[optPBE-vdW] Bi (bismuth) (Pnma, #62) (remark: doubtful): computed bandgap = 0.0 eV; vs observed: Bi (phase not stated): band gap = 0.8 eV (monolayer, planar honeycomb bonded to SiC(0001), topologically nontrivial gap)
[PBEsol] Mn3Cu5 (P2/m, #10): ρ_calc = 8.508 g/cm3, average nearest-neighbor distance ⟨d_NN⟩ = 2.502 Å, lattice parameter along the a axis = 5.149 Å, b-axis length = 3.528 Å, unit cell dimension c = 5.186 Å, conventional-cell β = 91.17 degrees
[rev-vdW-DF2] HfS3 (hafnium trisulfide) (P21/m, #11), +1% uniaxial strain along [010], other dimensions held: energy difference ΔE with respect to the unstrained lattice = 0.900 meV per atom, uniaxial stress (tension positive) = 1.526 GPa
[HSE06] Ga5AlN2Sb4 (P3m1), on the lattice of Ga5AlN2As4: average DOS within approximately ±0.4 eV of the Fermi level = 0.107 states/eV per atom
[PBEsol+SOC] CoPt2Ni8 (C2/m, #12): computed bandgap = 0.0 eV
[r2SCAN] HfSnO4 (P-4m2): average electron effective mass = 0.31 m_e
[PBEsol] Co3Ga2Al (P4/mmm, #123): computed bandgap = 0.0 eV
[PBEsol] TaMnIr2 (P4/mmm), spins parallel (remark: doubtful): net magnetization = 0.4 μB per atom
[HSE06] Ti2Cr2CN3 (Cmm2), +1.5% uniaxial strain along [001], other dimensions held: max. atomic spin moment m_s = 2.701 μ_B
[SevenNet-0 (machine-learned potential)] MgZnO2 (R-3m): ΔE relative to C2/m = 3.50 meV per atom
[SevenNet-0 (machine-learned potential)] Co5Ni (Cmmm): heat of formation = 0.0 eV atom⁻¹
[PBEsol] SrMn2N3 (Cmcm, #63): atomic volume = 13 Å³/atom
[PET-OMAD-S (machine-learned potential)] Pb7SSe5Te (R3m, #160): single-crystal elastic constant C44 = 41.73 GPa, Poisson's ratio ν_H in the Hill approximation = 0.298, longitudinal wave velocity of the polycrystalline aggregate = 3.053 km s⁻¹, transverse sound velocity v_t of the polycrystalline aggregate = 1.638 km s⁻¹, Debye temperature Θ_D from the average sound velocity = 177.9 K
[PET-OMAD-S (machine-learned potential)] TaNbW6 (Amm2, #38): K_0 = 262 GPa
[optB86b-vdW] AlNF (C2/m, #12): computed bandgap = 0.8 eV
[WC] BaTiS4 (C2/c, #15) (remark: doubtful): directionally averaged hole effective mass (harmonic mean) = 1.083 m_e